Computed values

Q: What does r2SCAN give for ThFe₂Co₃(110) in Cmmm?
A: The surface energy is 1.78 J/m2.

Task: estimate the r2SCAN+rVV10 result for Mg3SeS2 in Cc.
Answer: shear modulus μ 19 GPa and elastic modulus 52 GPa